## Be2Sc2CO3 in P21, monoclinic
r2SCAN results
formation energy: -2.4 eV per atom